Simulation summary

Crystal, Case, Theory, Remark, ¹⁷O quadrupole coupling C_Q (eQV_zz/h) [MHz]
low-density amorphous InGaZnO4 (4.75 g/cm³), "O atom (bonded to 1 In and 2 Zn at 1.86 to 2.00 Å), pristine, quenched model 6", r2SCAN with semicore states, such values missed their lab check; a learned potential made the glass, 4.71